Simulation summary

hybrid DFT (HSE06) run on GaAl5P4Sb2 (space group P1) finished: calculated largest spacing between adjacent energy levels near the Fermi level = 1.085 eV, calculated ε(lowest unoccupied) − ε(highest occupied) = 1.085 eV
DFT-PBE run on SnSi2Ge3 (space group I-4m2), under +1% of biaxial strain in the (001) plane finished: calculated largest spacing between adjacent energy levels near the Fermi level = 0.255 eV, calculated ε(lowest unoccupied) − ε(highest occupied) = 0.255 eV